DFT results

Q: What does r²SCAN give for Be1 Sc1 Si2 Ti1 (space group P4/mbm, #127)?
A: The formation energy per atom is -0.56 eV atom⁻¹.

Q: What does r²SCAN give for ZrMnCuBe3 (space group R3m)?
A: The formation energy per atom is -0.18 eV atom⁻¹.

Task: estimate the r2SCANh result for B1 S3 Y1 (space group P2_1, #4).
Answer: formation energy per atom -1.38 eV atom⁻¹

Task: estimate the r²SCAN result for KFe2Se3 (space group Cmcm).
Answer: formation energy per atom -0.78 eV atom⁻¹

Task: estimate the r²SCAN result for BaSrAsI (space group P-3m1).
Answer: formation energy per atom -1.72 eV atom⁻¹

As measured, VBr3 (BiI3 type, R-3) has a formation enthalpy of -447 kJ/mol.
Task: estimate the r2SCAN+U+rVV10 result for VBr3 (space group C2/m).
Answer: formation energy per atom -1.04 eV atom⁻¹

Task: estimate the r²SCAN result for Si1 V1 (space group Pnma, #62) (no spin).
Answer: formation energy per atom -0.22 eV atom⁻¹

Task: estimate the PBE result for Mg2IrSn2 (space group Pn-3m).
Answer: formation energy per atom -0.12 eV atom⁻¹

Task: estimate the HSE06 result for Cl2 Li5 S4 Ta1 (space group Amm2, #38).
Answer: formation energy per atom -1.50 eV atom⁻¹

Experiment gives FeO (wüstite, Fm-3m) a formation enthalpy of -272 kJ/mol, or -1.41 eV/atom (298.15 K, actual composition about Fe0.95O).
Q: What does r2SCAN+U give for iron(II) oxide (space group Ama2, #40)?
A: The formation energy per atom is -1.40 eV atom⁻¹.

Q: What does HSEsol give for Cs2 S5 Si2 (space group P2_1/m, #11)?
A: The formation energy per atom is -1.14 eV atom⁻¹.

Task: estimate the r²SCAN result for Cu2 Ni5 Y12 (space group Imm2, #44).
Answer: formation energy per atom -0.21 eV atom⁻¹

Task: estimate the r²SCAN result for Al2 Pt2 U1 (space group Cmme, #67).
Answer: formation energy per atom -0.97 eV atom⁻¹

Task: estimate the r²SCAN result for Li1 Pd2 Ta1 (space group C2/m, #12) (no spin).
Answer: formation energy per atom -0.34 eV atom⁻¹

Q: What does r²SCAN give for Eu2 Li1 N2 Ni1 (space group Pmmm, #47)?
A: The formation energy per atom is -0.81 eV atom⁻¹.

Task: estimate the PBE+U result for NaNiF3 (space group Pm-3m).
Answer: formation energy per atom -2.55 eV atom⁻¹